Computed values

XeF2 adsorbed on amorphous Al2O3 with 7.2 F per nm², coverage 0.90 per nm², intact | r²SCAN+rVV10 (remark: not checked against measurements; one small patch, and a learned potential made the glass; the surface is metastable, as it has a lower form; at best metastable, as a reacted form is lower in r2SCAN+rVV10) | adsorption energy (negative if bound): -1.41 eV
Si(nPr)Cl3 adsorbed on amorphous SiO2 with 4.1 Si-CH3 per nm², coverage 0.69 per nm², intact | HSE06-D3//r²SCAN+rVV10 (remark: not checked against measurements; one small patch, and a learned potential made the glass) | adsorption energy (negative if bound): -0.74 eV
GeH4/m-HfO2(-111) adsorption system, fluorinated surface with 18.3 fluorine atoms/nm², coverage 0.76 per nm², intact | r²SCAN+rVV10 (remark: not checked against measurements; the surface is metastable, as it has a lower form) | adsorption energy (negative if bound): -0.32 eV
GeH4 adsorbed on Si(100)-(2×1), with one Cl on each dimer atom, coverage 0.85 per nm², intact | r²SCAN+rVV10 (remark: not checked against measurements) | adsorption energy (negative if bound): -0.14 eV
SiH2Br2 on the (321) surface of molybdenum | RPBE//rev-vdW-DF2 (remark: the same calculation in rev-vdW-DF2 missed its lab check; some starts fell apart, so it may be short-lived) | adsorption energy (negative if bound): -0.03 eV | formation energy (against HBr(g), SiH4(g) and H2(g)): -1.42 eV
SiH(CH3)3 on the (0001) surface of ruthenium | rev-vdW-DF2 (remark: this method missed its lab check) | adsorption energy (negative if bound): -0.42 eV | formation energy (against CH4(g), SiH4(g) and H2(g)): 0.26 eV